Calculated properties

formula	space group	system	functional	remark	result
Ni2Si	Pnma, no. 62	disorder due to antisite defects, degree of long-range order η = 0.74, 1 for perfect order, 0 for a random alloy	DFT-PBEsol	a cell changed shape, which a film might not allow	closest Si···Si contact 2.42 angstrom; d_min(Si–Ni) 2.22 angstrom; closest Ni···Ni contact 2.35 angstrom
acetic acid adsorbed on bare bixbyite Y2O3(111)	-	molecular adsorption, coverage 0.52 nm⁻²	ωB97M-V//r2SCAN+rVV10	at best metastable, as a reacted form is lower in r2SCAN+rVV10	Ead (negative values indicate attraction to the surface) -1.65 eV
atomic H on H-precovered Rh(111) (10.2 H/nm²)	-	cell cross-section 1.57 nm^2	rev-vdW-DF2	this method missed its lab check on clean surfaces	ΔE_form, H2(g) reference -0.48 eV
the gas-phase reaction SiMeCl3 + NH3 → SiCl3(NH2) + CH4	-	-	ωB97M-V//PBE0-D3(BJ)	-	ΔH(298 K) of reaction -54.1 kJ mol⁻¹; reaction Gibbs free energy at 298 K and 1 bar -55 kJ mol⁻¹; reaction Gibbs free energy at 500 K and 1 bar -55 kJ mol⁻¹; reaction Gibbs free energy at 700 K and 1 bar -56 kJ mol⁻¹